Calculated properties

| crystal | space group | case | theory | result |
|---|---|---|---|---|
| Ti3Sn | I4/mmm | - | PET-OMAD-S (machine-learned potential) | volume 17.4 Å³ per atom |
| HfTi2VSi8 | P1 | neutral V-on-Si antisite (next to 2 Hf, 2 Si, 2 Ti and 2 V), 36-atom cell, from the pure elements | PBEsol | formation energy 1.01 eV |